Computed values

DFT (PBEsol) predicts that FeNi3B4 (Pm) has a formation enthalpy of -0.36 eV atom⁻¹.
r2SCAN+D3(BJ) predicts that Zr3S4Se2 (#12) has a formation enthalpy of -1.78 eV atom⁻¹.